Computed values

At the r2SCAN level, a neutral In-on-Ga antisite defect (In_{Ga}) (site 1 of 3) in monoclinic In2Ga3P4As [Cm, no. 8] (30-atom simulation cell) shows a mean outward displacement of first-shell atoms from the defect site of 0.137 Å and a maximum host-atom displacement of 0.140 Å.
At the HSE06 level, the (001) surface of orthorhombic Mg2C3 [Pnnm, no. 58] (d_slab = 3.7 Å) shows an average nearest-neighbor distance of 1.617 Å, an extent of the slab's atomic coordinates along the surface normal of 1.757 Å and a closest atom–atom distance of 1.314 Å.
At the r2SCAN+SOC level, TaNb2Ge6 [C222] shows an electronic density of states near the Fermi level (within about 0.4 eV) of 0.324 states/eV per atom.
As measured, undoped WO3 (P21/c) has a band gap of 2.62 eV. At the r2SCAN level, Pd substituting for W (Pd_{W}) (site 1 of 2) in gamma-WO3 (1-in-8 replacement) (remark: doubtful) shows a computed largest energy gap near the Fermi level of 0.863 eV.